Computed values

Q: What does GGA-PBEsol give for LiSr2RuO6 (I4/m) (remark: doubtful)?
A: The cell volume per atom is 12 Å³ per atom.

Task: estimate the GGA-PBEsol result for orthorhombic Al1 Ir2 Mg2 (#71).
Answer: cell volume per atom 17 Å³ per atom

Q: What does r2SCAN+D3(BJ)-ATM give for Ga6NP4As (R3)?
A: The cell volume per atom is 19 Å³ per atom.

Task: estimate the PET-OMat-S (machine-learned potential) result for hexagonal Al2 Ir1 Mg4 Pt1 (#187).
Answer: cell volume per atom 18 Å³ per atom

Q: What does r²SCAN give for tetragonal Bi3 Nb4 Sb1 Si4 (#107)?
A: The cell volume per atom is 19 Å³ per atom.

Task: estimate the EAM (force field) result for monoclinic Ag3 Co5 Ni4 (#8).
Answer: cell volume per atom 13 Å³ per atom

Task: estimate the r²SCAN result for Nb2IrCo3 (R-3m).
Answer: cell volume per atom 13 Å³ per atom

Q: What does PET-OMat-S (machine-learned potential) give for BaMnFeAs2 (I-4m2) (remark: doubtful: it relaxed to a cell whose proportions differ from the given one's by over 8%)?
A: The cell volume per atom is 21 Å³ per atom.